Calculated properties

Q: What does HSE06+D3 give for GdBrCl (space group R3m)?
A: The net magnetic moment μ is 2.67 μB/atom.

Q: What does HSE06+D3 give for CuI (space group P3m1)?
A: The net magnetic moment μ is 0.00 μB/atom.